ZnGaON (Pmc21) was studied in r2SCAN meta-GGA (remark: signs depend on the cell's orientation), where its d31 coefficient for second-harmonic generation equals -16.5 pm/V, its d33 coefficient for second-harmonic generation equals -6.43 pm/V and its d32 coefficient for second-harmonic generation equals -2.64 pm/V.
Within r2SCAN meta-GGA, Y3BiO6 (Cmc21) (remark: signs depend on the cell's orientation) is found to have a d33 coefficient for second-harmonic generation of -24.0 pm/V, a d32 coefficient for second-harmonic generation of -6.60 pm/V and a d31 coefficient for second-harmonic generation of -5.54 pm/V.
Within r2SCAN meta-GGA, Pb4Zr2Ta2O13 (P1) (remark: signs depend on the cell's orientation) is found to have a d14 coefficient for second-harmonic generation of -0.94 pm/V, a d23 coefficient for second-harmonic generation of -0.61 pm/V, a d13 coefficient for second-harmonic generation of -0.56 pm/V and a d12 coefficient for second-harmonic generation of 0.04 pm/V.
Within r2SCAN meta-GGA, InAlS3 (Cmc21) (remark: signs depend on the cell's orientation) is found to have a d33 coefficient for second-harmonic generation of 9.61 pm/V, a d31 coefficient for second-harmonic generation of -2.25 pm/V and a d32 coefficient for second-harmonic generation of -0.50 pm/V.
ZnBeTe2 (Pmn21) was studied in r2SCAN meta-GGA (remark: signs depend on the cell's orientation), where its d32 coefficient for second-harmonic generation equals 26.0 pm/V, its d31 coefficient for second-harmonic generation equals -24.0 pm/V and its d33 coefficient for second-harmonic generation equals -0.48 pm/V.
Y2P4O13 (C2221) was studied in r2SCAN meta-GGA (remark: signs depend on the cell's orientation), where its d14 coefficient for second-harmonic generation equals -0.04 pm/V.
SrMg2Ga2N4 (Cm) was studied in r2SCAN meta-GGA (remark: signs depend on the cell's orientation), where its d13 coefficient for second-harmonic generation equals 7.56 pm/V, its d11 coefficient for second-harmonic generation equals 6.19 pm/V, its d12 coefficient for second-harmonic generation equals -6.01 pm/V, its d31 coefficient for second-harmonic generation equals -2.06 pm/V, its d33 coefficient for second-harmonic generation equals -1.80 pm/V and its d32 coefficient for second-harmonic generation equals 1.30 pm/V.
Within r2SCAN meta-GGA, 15R-SiC (remark: signs depend on the cell's orientation) is found to have a d33 coefficient for second-harmonic generation of 9.82 pm/V, a d31 coefficient for second-harmonic generation of -5.75 pm/V and a d22 coefficient for second-harmonic generation of 1.61 pm/V.